non-crystalline InGaZnO₄ formed by cooling at 270 kelvin per picosecond, Ga atom (bonded to 5 O; to 4 O without the defect; 2.56 Å from the defect) at interstitial H (charge -1; as a hydroxyl; nearest metals Ga at 2.5 Å, Ga at 2.6 Å, Zn at 2.6 Å, Ga at 2.8 Å and Zn at 2.9 Å) by DFT-r2SCAN (remark: not checked against measurements; a learned potential made the glass; it may ionize in a larger cell; metals trap two of the electrons, and in HSE06 such forms are almost never as stable as charge +1; without the cell's charged background, about 0.2 eV higher per unit of positive charge; with the core hole its sign may differ) -> ΔEB(Ga 1s, initial state) with respect to the pristine-film Ga average 0.20 eV, initial-state contribution to the Ga 1s binding energy shift, referenced to the same atom with no defect present 0.43 eV